thermal Ni(iPr-dad)2/H2O2 ALD process for Ni on Ni(111), doses: 10 Pa for 2 s then 100 Pa for 10 s, with 5 s purges, iPr-dad: 1,4-diisopropyl-1,4-diazabutadiene by a mean-field microkinetic model on optB88-vdW//rev-vdW-DF2 (worse than guessing on published processes) (remark: this model missed its lab check; the model has no sink for the precursor's carbon, so any that stays limits growth; no growth of Ni, with solid C favoured; that may be false, as this functional puts deposition too far uphill) → net Ni growth per cycle (100 °C) 0.00 atoms/nm², net Ni growth per cycle (200 °C) 0.00 atoms/nm²